DFT results

Compound  Space group  Method  Shortest interatomic distance [Å]
Co₄HfZrSi₄  C2/m  DFT (PBE)  2.235
Fe₃Ni₂  C2/m  DFT (PBE)  2.436
HfVSe₄  P2₁/c  DFT (PBEsol)  2.454
Pb6SeS5  C2/m  DFT (PBE)  2.966
CdAl₅  P2/m  DFT (PBE)  2.785
M-type YTaO₄  -  DFT (PBE)  1.880
PtCu2  P21/m  r2SCAN meta-GGA  2.549
Ba₃Cd₂As₄  C2/m  DFT (PBE)  2.523
Zn₄SSeTe₂  Cm  DFT (PBE)  2.369
MoFeAl₆  C2/m  DFT (PBEsol)  2.599
TiVSi4  P2/c  DFT (PBE)  2.470
ZrCS  C2/m  DFT (PBE)  1.422